First-principles data

| formula | space group | system | theory | remark | mean electron mass [m_e] |
|---|---|---|---|---|---|
| ordered MoSe₁.₂₅S₀.₇₅ | #8 | uniaxially strained by +1% along [010], zero transverse strain | DFT (LDA) | doubtful | 0.70 |